DFT results

Task: estimate the HSEsol result for Pb on Hf's site in monoclinic HfO2 [P21/c] (in its lowest form at each charge) (remark: not checked against measurements).
Answer: lowest of the three principal elastic dipole components, charge -2, Fermi level pinned to the VBM (positive = lattice dilation) 17.2 eV, middle principal elastic dipole moment at charge -2, Fermi level at VBM (sign convention: positive expands the crystal) 21.0 eV and largest elastic dipole eigenvalue at charge -2, Fermi energy at the valence-band maximum (positive if the lattice expands) 30.1 eV